First-principles data

crystal & space group & functional & spin moment at the Mn site [μB] \\
\hline
manganese(II) metasilicate & P2₁/c, monoclinic & optB86b-vdW & 4.07 \\